Simulation summary

r2SCAN+rVV10 predicts that the band of the bend of OH bonded to two Hf (mixed with the Hf-O stretch of OH bonded to two Hf; the 4th highest in wavenumber of 5 such; one mode per cell) at the reacting site after the step O-H* + HfBr4 → O-HfBr3* + HBr on OH-covered monoclinic HfO2(-111) (2.3 terminal OH nm⁻², 2.3 bridging OH nm⁻²) (1.3 nm² per periodic cell) (remark: such values missed their lab check in r2SCAN+rVV10; the product may have lower forms; less sure, as it couples to atoms that were held) has a harmonic wavenumber of 607 cm-1. rev-vdW-DF2//r2SCAN+rVV10 gives the CF4/amorphous InGaZnO4 adsorption system with a bare substrate (intact molecule, surface coverage 0.86 nm^-2) (remark: not checked against measurements; one small patch, and a learned potential made the glass) an adsorption energy (negative if bound) of -0.30 eV.